Simulation summary

Mo3Ru (space group P2_1/m), under 6 GPa | rev-vdW-DF2 | calculated band gap 0.0 eV; vs observed: Mo3Ru (A15, Pm-3n) at ambient pressure: band gap 0 eV (a metal, no gap)
monoclinic hafnium oxide | HSE06 | calculated band gap 5.7 eV; vs observed: band gap 5.7 eV (monoclinic)